| Compound | Symmetry | Case | Method | Result |
|---|---|---|---|---|
| In₇PAs₄Sb₂ | P1 | neutral antimony-site vacancy (VSb) (site 2 of 2), cell size N_atoms = 28 | DFT-HSE06 | calculated widest gap near the Fermi level 0.332 eV; calculated gap between filled and empty levels 0.000 eV |
| Ga₂AlN₃ | P4̄m2 | neutral nitrogen-site vacancy (VN) (site 1 of 3), cell size N_atoms = 48 | DFT-r2SCAN | mean outward shift of the defect site's first shell of neighbours -0.065 Å; largest shift of a host atom 0.075 Å |